{"compound": "calcium lanthanum sulfide", "space_group": "#122", "experimental value": "CaLa2S4 (Th3P4 type, I-43d): band gap 2.7 eV (powder)", "method": "HSE06 hybrid DFT", "computed band gap Eg [eV]": 3.06}
{"compound": "Br3ClCo2", "space_group": "#156", "method": "r2SCAN+rVV10", "computed band gap Eg [eV]": 0.75}
{"compound": "Al2MgSe4", "space_group": "#82", "method": "HSEsol", "computed band gap Eg [eV]": 3.69}
{"compound": "hexagonal germanium dioxide", "experimental value": "band gap 6.6 eV (hexagonal, quartz type)", "method": "r2SCAN+rVV10", "computed band gap Eg [eV]": 4.19}
{"compound": "B2MnO4", "space_group": "#82", "method": "r2SCAN+U+rVV10", "computed band gap Eg [eV]": 4.72}
{"compound": "S2SeY2", "space_group": "#70", "system": "start: r²SCAN", "method": "GW (G0W0@r2SCAN)", "computed band gap Eg [eV]": 2.97}
{"compound": "BiLi3O3", "space_group": "#148", "method": "HSE06 hybrid DFT", "computed band gap Eg [eV]": 4.30}
{"compound": "NaCaAs", "space_group": "Pnma", "method": "HSE06 hybrid DFT", "computed band gap Eg [eV]": 1.85}
{"compound": "NbRuSn", "space_group": "#216", "method": "r2SCAN meta-GGA", "computed band gap Eg [eV]": 0.00}
{"compound": "GeMgNa2S4", "space_group": "#7", "method": "r2SCAN meta-GGA", "computed band gap Eg [eV]": 3.33}
{"compound": "PbAc2MnO6", "space_group": "Fm-3m", "method": "r2SCAN+U", "computed band gap Eg [eV]": 0.00}
{"compound": "Be(BF4)2", "space_group": "C2", "method": "HSE06 hybrid DFT", "computed band gap Eg [eV]": 10.56}
{"compound": "barium hydride iodide", "space_group": "#129", "method": "G0W0 with spin-orbit coupling", "computed band gap Eg [eV]": 4.49}
{"compound": "AlCaO5Ta", "space_group": "#15", "method": "r2SCANh", "computed band gap Eg [eV]": 5.39}
{"compound": "lithium metasilicate", "space_group": "#36", "system": "start: r²SCAN", "method": "GW (G0W0@r2SCAN)", "computed band gap Eg [eV]": 8.99}
{"compound": "BrClZr", "space_group": "#12", "method": "r2SCAN+rVV10", "computed band gap Eg [eV]": 0.66}
{"compound": "BLu3O6", "space_group": "#12", "method": "DD-r2SCANH with spin-orbit coupling", "computed band gap Eg [eV]": 7.30}
{"compound": "NiAs-type MnSe", "space_group": "P63/mmc", "experimental value": "MnSe (NaCl type, Fm-3m): band gap 2.5 eV", "method": "HSE06 hybrid DFT", "computed band gap Eg [eV]": 2.11}
{"compound": "ZrB6O9Te2", "space_group": "P321", "method": "HSE06 hybrid DFT", "computed band gap Eg [eV]": 1.02}
{"compound": "AuBr6Rb", "space_group": "#216", "method": "HSE06 hybrid DFT", "computed band gap Eg [eV]": 0.45}
{"compound": "Br3Ca3P", "space_group": "#221", "method": "HSE06 hybrid DFT", "computed band gap Eg [eV]": 2.53}
{"compound": "barium magnesium orthosilicate", "space_group": "#173", "method": "DD-r2SCANH with spin-orbit coupling", "computed band gap Eg [eV]": 7.47}
{"compound": "AgI2Li", "space_group": "#123", "method": "HSE06 hybrid DFT", "computed band gap Eg [eV]": 1.77}
{"compound": "Ge2N4Sn", "space_group": "#227", "method": "r2SCAN meta-GGA", "computed band gap Eg [eV]": 1.95}